Computed values

DD-RSH-CAM gives phosphorus at the arsenic position in In3AlAs4 (#215) (alloy with an ordered atomic arrangement) an only stable charge of 0.00 e. DD-RSH-CAM gives palladium in an interstitial position in GeSi3 (#115) (alloy with an ordered atomic arrangement) (remark: a lower state may be missing; a further charge may be stable; this method missed its lab check) an only stable charge of 0.00 e. HSE06 hybrid DFT gives lead on a lattice site in Ge-I (remark: this method missed its lab check) an only stable charge of 0.00 e. r2SCAN with HSE06 band edges predicts that zirconium at the silicon position in 4H-SiC (at the 2a Wyckoff position with 4 C nearest neighbours, average distance 1.88 Å) has an only stable charge of 0.00 e. r2SCAN with HSE06 band edges predicts that indium at the gallium position in zinc-blende GaP has an only stable charge of 0.00 e. HSE06 hybrid DFT gives vanadium (V, which isn't a vacancy) on In's site in zinc-blende InAs (F-43m) (remark: this method missed its lab check) an only stable charge of 0.00 e. HSE06 hybrid DFT predicts that carbon at the tin position in α-SnO (remark: this method missed its lab check) has an only stable charge of 0.00 e. HSE06 hybrid DFT gives oxygen at the sulfur position in rhombohedral MoS2 (at the 3a Wyckoff position with 3 Mo nearest neighbours, average distance 2.40 Å) an only stable charge of 0.00 e. HSE06 hybrid DFT gives Mg on Cd's site in wurtzite CdS (P63mc) an only stable charge of 0.00 e. DD-RSH-CAM predicts that phosphorus at the arsenic position in zinc-blende GaAs has an only stable charge of 0.00 e. r2SCAN with HSE06 band edges predicts that sodium in an interstitial position in sinoite (Si2ON2) (remark: a lower state may be missing; the carriers may be the host's own; a further charge may be stable) has an only stable charge of 1 e. r2SCAN with HSE06 band edges gives nickel in an interstitial position in FeSi-type RuSi (#198) (remark: a lower state may be missing; a further charge may be stable; this method missed its lab check) an only stable charge of 0.00 e. r2SCAN with HSE06 band edges gives erbium at the gallium position in beta-Ga2O3 (4i Wyckoff site, 6 O neighbours, mean distance 2.00 Å) an only stable charge of 0.00 e. r2SCAN with HSE06 band edges gives aluminum at the indium position in wurtzite InN (#186) (remark: this method missed its lab check) an only stable charge of 0.00 e. r2SCAN with HSE06 band edges predicts that Hf on Ti's site in rutile TiO2 (P42/mnm) has an only stable charge of 0.00 e. r2SCAN+rVV10 with HSE06 band edges gives nickel in an interstitial position in rhombohedral GeTe (remark: a lower state may be missing; this method missed its lab check) an only stable charge of 0.00 e.